First-principles data

| Compound | Space group | System | Theory | Theoretical highest occupied to lowest unoccupied eigenvalue gap [eV] | net spin magnetization integrated over the cell [μ_B] | Maximum site-projected spin moment [μ_B] |
|---|---|---|---|---|---|---|
| BaNiO2 | Cmcm | substitutional indium on the nickel site, 1 in 8 | HSE06 | 1.526 | 1 | 0.554 |